Computed values

Crystal, Space group, Case, Theory, Surface formation energy [J/m^2]
Ti6C2N, C2/m, (110) surface, r2SCAN, 2.5
Zr₆Sb₂N, C2/m, (110) facet, r2SCAN, 1.7